Simulation summary

DFT-LDA predicts that Al4NPAs2 (P-42m) (-2% biaxial strain in the (001) plane) has a calculated bandgap of 0.00 eV.
HSE06 hybrid DFT gives Ta4Pt3 (P6/mmm) (on the lattice of Ta4Co3) a calculated bandgap of 0.00 eV.